First-principles data

Formula & Symmetry & Method & Result \\
\hline
lanthanum vanadium oxide (LaVO$_{4}$) & P4/nbm & DFT (r2SCAN) & La 5d orbital occupancy per atom 1.0; occupied La 5d band center relative to the valence band maximum -2.98 eV; La 4f orbital occupancy per atom 0.2; occupied La 4f band center relative to the valence band maximum -2.04 eV; V 3d orbital occupancy per atom 2.9; occupied V 3d band center relative to the valence band maximum -3.33 eV \\
Nb6MnSn & Pm-3 & DFT (r2SCAN) & Nb 4d orbital occupancy per atom 4.3; Nb 4d-band center vs. E$_{F}$ (occupied states) -1.98 eV; Mn 3d orbital occupancy per atom 5.5; Mn 3d-band center vs. E$_{F}$ (occupied states) -2.82 eV; Sn 5s orbital occupancy per atom 1.2; Sn 5s-band center vs. E$_{F}$ (occupied states) -8.64 eV \\